Calculated properties

With PBEsol, we obtain for SnZnHg2S4 (P-42m) (remark: doubtful: the cell and its end members may not have kept one structure) a formation energy referenced to the P-43m phases of SnHg3S4 and SnZn3S4 of -4.590 meV/atom.
With rev-vdW-DF2, we obtain for SnZn2HgS4 (P-42m) (remark: doubtful: the cell and its end members may not have kept one structure) a formation energy referenced to the P-43m phases of SnHg3S4 and SnZn3S4 of -7.743 meV/atom.